Simulation summary

We ran DFT-r2SCAN on Mn3B (manganese boride) [Pnma] and found that its crystallographic density D_x is 6.75 g/cm3, its signed distance to the hull of all other phases (positive above) is 18 meV per atom, its crystal binding energy relative to isolated atoms is 4.19 eV per atom and its D(E_F) is 0.27 per eV per atom.
We ran DFT-r2SCAN on the Fe-Sn compound Fe8Sn [R-3] and found that its E_f is 0.0 eV per atom.
We ran HSE06+D3 on ScAlNb2Te6 [P-3m1] and found that its calculated min. direct gap is 0.54 eV and its crystallographic density D_x is 6.39 g/cm3.
We ran DFT-HSE06 on CdGaAlS4 [I-4] and found that its calculated energy band gap is 3.5 eV.